Calculated properties

formula; symmetry; system; method; remark; result
Sn₃Ge₄C; No. 156; +1% uniaxial strain parallel to [0001]; DFT-PBEsol; doubtful; DOS near E_F (about ±0.2 eV) 0.145 states/eV per atom
B2 NiMn; No. 221; +4.5% axial strain along [111] at fixed cross-section; DFT (LDA); -; "DOS near E_F (about ±0.2 eV) 0.735 states/eV per atom; average Fermi velocity 3.433 10⁵ m/s; spin polarization ratio near the Fermi energy -63.94 %; maximum local spin moment 3.637 Bohr magnetons; total energy per atom referenced to zero strain 22.69 meV/atom; uniaxial stress σ (positive in tension) 13.21 GPa"
Ca₂MgGa₃; No. 166; -; DFT-HSE06; -; "DOS near E_F (about ±0.2 eV) 0.400 states/eV per atom; Hill shear modulus 30.31 GPa; Young's modulus (Voigt–Reuss–Hill average) 73.99 GPa; second-order elastic constant C11 77.18 GPa; second-order elastic constant C12 31.45 GPa; second-order elastic constant C13 15.60 GPa"
Ta₂Si; No. 140; -; DFT (LDA); -; DOS near E_F (about ±0.2 eV) 0.570 states/eV per atom
FePd₂Cu; No. 123; -; PBEsol+SOC; -; "DOS near E_F (about ±0.2 eV) 0.715 states/eV per atom; maximum local spin moment 3.016 Bohr magnetons; maximum absolute site-resolved orbital moment m_orb 0.074 Bohr magnetons"
Sc₃Pt₂Al; No. 71; -1% isotropic strain within the (001) plane; r²SCAN+SOC; -; "DOS near E_F (about ±0.2 eV) 0.549 states/eV per atom; total energy per atom referenced to zero strain 1.893 meV/atom; average in-plane stress (tensile positive) -1.645 GPa"
Sc₂SbTe; No. 123; -; DFT-r2SCAN; -; "DOS near E_F (about ±0.2 eV) 0.501 states/eV per atom; average Fermi velocity 5.341 10⁵ m/s; Hill shear modulus 41.31 GPa; Young's modulus (Voigt–Reuss–Hill average) 103.4 GPa; second-order elastic constant C11 119.2 GPa; second-order elastic constant C12 65.53 GPa"
AgSi; No. 11; -; r²SCAN+D3(BJ); -; "DOS near E_F (about ±0.2 eV) 0.231 states/eV per atom; average Fermi velocity 9.480 10⁵ m/s"